DFT results

## tetragonal Hf₀.₅Zr₀.₅O₂ (P42/nmc) with cation sites 6.25% occupied by Al and O sites 1.56% vacant for compensation and 3.12% vacant uncompensated, zero stress, one Hf₁₅Zr₁₅Al₂O₆₁ special quasirandom structure (SQS)
HSE06 on r²SCAN+rVV10 geometries results
remark: not checked against measurements
calculated E_g (counting any defect levels): 2.03 eV

## polar Pca2₁ ZrO₂ with cation-site fractions of 3.12% Mg and 6.25% Ta, zero stress, one Zr₂₉Ta₂MgO₆₄ special quasirandom structure (SQS)
r²SCAN results
remark: not checked against measurements
calculated E_g (counting any defect levels): 4.12 eV

## wurtzite AlN with Ca on 8.33% of the cation sites and Ti on 8.33% of the cation sites, (0001) film at 0% biaxial strain, one quasi-random Al40Ca4Ti4N48 cell
HSE06 on r²SCAN+rVV10 geometries results
remark: this method missed its lab check
calculated E_g (counting any defect levels): 2.96 eV

## polar orthorhombic (Pca21) HfO2 with Al on 6.25% of the cation sites and F on 3.12% of the anion sites, stress-free, one quasi-random Hf30Al2O62F2 cell
HSE results
remark: not checked against measurements
calculated E_g (counting any defect levels): 6.15 eV